DFT results

Crystal & Space group & Functional & Result \\
\hline
half-Heusler TaFeSb & - & PBEsol & hole effective mass m$_{h}$* harmonically averaged over directions 0.927 m₀; Hill-averaged shear modulus G$_{H}$ 95.72 GPa; VRH-averaged elastic modulus E 246.4 GPa; stiffness matrix element C11 356.9 GPa; stiffness matrix element C12 111.1 GPa \\
Y$_{2}$Ga$_{2}$AlInN$_{6}$ & P1, #1 & PBE & hole effective mass m$_{h}$* harmonically averaged over directions 1.559 m₀ \\